Computed values

With r²SCAN+rVV10, we obtain for the reaction Mo(MeCp)(CO)2(NO) → O* + C8H7MoNO2* (Mo(MeCp)(CO)2(NO) = dicarbonyl(methylcyclopentadienyl)(nitrosyl)molybdenum) at a full inhibitor layer of aniline (bound by aniline → C6H6N* + ½ H2; 2.0 per nm²), less one molecule per cell, on bare W(110) slab (1.48 nm² of surface per supercell) a Bader partial charge on the reacting W atom in the transition-state structure of 0.36 e, a Bader partial charge on the reacting N atom in the transition-state structure of -1.07 e and a Bader partial charge on the reacting O atom in the transition-state structure of -0.74 e.